DFT results

crystal, symmetry, case, experiment, method, remark, result
scheelite-type LuO4V, I41/a, -, -, r²SCAN, -, electron band mass 2.28 m_0
AuSb2Sn4, C2/m, -, -, MVS, -, average DOS within approximately ±0.2 eV of the Fermi level 0.316 states/eV per atom
As2Au3KNa2, R-3m, "Pb_Na, 1/8 substitution", -, HSE06, -, calculated maximum bandgap in the neighbourhood of the Fermi energy 0.315 eV; calculated electronic gap between occupied and empty levels 0.000 eV
Ag2BeSe2SiTe2, C2, -, -, GGA-PBEsol, -, reciprocal of the direction-averaged inverse hole effective mass 0.255 m_0; Hill-averaged shear modulus GH 18.77 GPa; Hill-averaged Young's modulus 50.73 GPa; Γ-point frequency of the computational cell's topmost phonon branch 471.5 1/cm; median photon energy hν for optical transitions 3.990 eV; ΔE_mix vs. I-4 BeAg2SiTe4 and I-4 BeAg2SiSe4 14.57 meV per atom
BiLa3Se2, P-3m1, "(10-10) slab, 15.2 Å thick film", -, GGA-PBEsol, -, average DOS within approximately ±0.2 eV of the Fermi level 0.599 states/eV per atom
HgO2Rb2, I4/mmm, "(110) slab, 5.8 Å thick film", -, HSE06, -, mean distance to the closest neighbouring atom 2.275 Å; distance between the top and bottom atomic planes of the slab 2.963 Å; minimum distance between any two atoms 1.961 Å
Pd3Pt5, R-3m, "Cu_Pd, 1/12 substitution", -, HISS, -, average DOS within approximately ±0.4 eV of the Fermi level 1.008 states/eV per atom
LaSb6Y5, C2/m, "Sr_Y (site 3 of 3), 1/15 substitution", -, r²SCAN, -, average DOS within approximately ±0.4 eV of the Fermi level 0.162 states/eV per atom
Ge8Ni3PdPt4, Cm, "Cu_Ni (site 3 of 3), 1/6 substitution", -, HSE06, -, substitution energy E_sub 1.1 eV
N2OZr2, I4/mmm, "(100) slab, 8.0 Å thick film", -, LDA, doubtful: it includes the strain energy of another functional's geometry, E_surf 1.2 J m⁻²
Cu2GaGeLa, P4/nmm, "Al_Ga, 12.5% Al substitution", -, r²SCAN, -, unit-cell parameter a 4.221 Å; c-axis lattice parameter 10.16 Å; average distance from the dopant site to its 4 nearest neighbors 2.498 Å; lattice volume change on a per-atom basis 0.071 %
As2CsCu2Rb3, Pm, "neutral Vac_Rb (next to 4 As, 2 Cs, 4 Cu and 5 Rb), relative to the pure elements, supercell of 32 atoms", -, r²SCAN+D4, -, defect formation energy 1.1 eV
LaMgSn2, I-42m, "Au_Mg, 1/8 substitution", -, r²SCAN, -, unit-cell parameter a 8.341 Å; c-axis lattice parameter 12.56 Å; average distance from the dopant site to its 5 nearest neighbors 3.034 Å; lattice volume change on a per-atom basis -0.533 %
Ir5Mo, C2/m, -, -, GGA-PBEsol, -, frequency of the lowest Γ-point optical mode (negative values denote imaginary frequencies) 122.7 1/cm
YRhPdZn, F-43m, -, -, SevenNet-l3i5 (machine-learned potential), -, Hill-averaged shear modulus GH 6.40 GPa; Hill-averaged Young's modulus 18.85 GPa; elastic stiffness coefficient c11 120.2 GPa; elastic stiffness coefficient c12 107.1 GPa; elastic stiffness coefficient c44 6.33 GPa; ν_VRH 0.472
InNi8Sn2, Immm, -, -, LDA, -, average DOS within approximately ±0.4 eV of the Fermi level 0.940 states/eV per atom
F6SrTi, Fm-3m, -, -, r²SCAN, doubtful, electron band mass 5.64 m_0
rutile TiO2, P42/mnm, -, "C44 125 GPa (rutile, single crystal, 293 K), Poisson's ratio 0.28 (rutile)", rigid-ion Morse (force field), -, elastic stiffness coefficient c44 134.8 GPa; ν_VRH 0.257
CaCuSb, P63/mmc, "Bi_Ca, 1/8 substitution", -, HISS, -, average DOS within approximately ±0.4 eV of the Fermi level 0.178 states/eV per atom
GeS3SnTe, P1, -, -, HSE06, -, calculated band-gap energy 2.6 eV
K2CdGeSe4, -, "(100) film, about 8 Å thick (on the ordered crystal's own axes), with S for the outermost Se", -, GGA-PBEsol, -, electron affinity χ 3.9 eV
TlPdF3, Pm-3m, "neutral F vacancy, 40-atom cell", -, mTASK, -, average DOS within approximately ±0.4 eV of the Fermi level 0.268 states/eV per atom
stannite Cu2GeHgS4, -, "Ca_Hg, 1/4 substitution", "undoped Cu2GeHgS4 (high-temperature orthorhombic, Pmn21): band gap 1.6 eV", HSE06, -, calculated maximum bandgap in the neighbourhood of the Fermi energy 1.196 eV; calculated electronic gap between occupied and empty levels 1.196 eV
Nb2Pt2S3SeTe4, -, 2D slab, -, r²SCAN, -, E_f -0.5 eV per atom
MgPd2Y3, P4/mmm, -, -, LDA, -, volume 22 Å³/atom
Cd5MgTe7Zn, R3m, "neutral Vac_Te (site 7 of 7), relative to the pure elements, supercell of 42 atoms", -, r²SCAN, -, defect formation energy 2.9 eV
Co4MnRu, Amm2, -, -, SevenNet-l3i5 (machine-learned potential), -, E_f 0.1 eV per atom
Al2As5B2In, R3m, "(11-20) slab, 7.6 Å thick film", -, PET-OMAD-S+D3(BJ) (machine-learned potential), -, E_surf 0.7 J m⁻²
LaIrAl2, R3m, "(11-20) surface, 8.7 Å film", -, LDA, -, E_vac − EF 3.9 eV
As5In8P3, R3m, "neutral Vac_In (site 3 of 8), relative to the pure elements, supercell of 48 atoms", -, MACE-MPA-0 (machine-learned potential), -, defect formation energy 3.2 eV
ZrCd, P4/nmm, "(110) surface, 6.5 Å film", -, r²SCAN, -, E_vac − EF 3.7 eV
AlO6Sc2V, R3, "Si_Al, 1/4 substitution", -, HSEsol, "doubtful: the run may have ended in a false, metastable or unconverged electronic or spin state", calculated maximum bandgap in the neighbourhood of the Fermi energy 1.929 eV; calculated electronic gap between occupied and empty levels 0.000 eV; maximum local spin moment 1.802 Bohr magnetons